Calculated properties

WV3N4 in P3m1 | DFT (PBEsol) | room-temperature resistivity: 98.6 μΩ-cm